Formula; Symmetry; Functional; Result
ZnGdAsO; P4/nmm, #129; DFT (r2SCAN); "electron occupation of the 4s subshell per arsenic atom 1.7; occupied As 4s band center relative to the valence band maximum -10.85 eV; electron occupation of the 4p subshell per arsenic atom 4.5; occupied As 4p band center relative to the valence band maximum -2.71 eV; electron occupation of the 2p subshell per oxygen atom 4.8; occupied O 2p band center relative to the valence band maximum -4.25 eV"
intermetallic MgCu4Ag; F-43m, #216; DFT (r2SCAN); bulk modulus K 119 GPa
C8H6N2S6; P21/c, #14; r2SCAN+rVV10; "hole effective mass at 2° from the c* axis 0.99 m_e; hole effective mass along [010] 1.1 m_e; m_h* (2° from a) 5.6 m_e"
Tl2NiI6 (thallium nickel iodide); C2/m, #12; r2SCAN+U+rVV10; DOS at the Fermi level (SOC included) 0.59 per eV per atom
intermetallic W4Mn; I4/m, #87; DFT (r2SCAN); product of resistivity and electron mean free path along the least favourable axis 14.1 ×10⁻¹⁶ Ω m²
MgRh3In2; P-3m1; DFT (r2SCAN); "L* (CIELAB colour) 78; a* value -1; CIELAB b* 3; CIE 1976 a,b chroma 3"
intermetallic Hf3Co2Zn3; P-62m, #189; DFT (r2SCAN); "interband part of Im ε(ω) at a photon energy of 3 eV 14; interband part of Im ε(ω) at a photon energy of 5 eV 7.6"
Sn2SbTe4; Cmmm; r2SCAN+rVV10; mean atomic volume 33 Å³/atom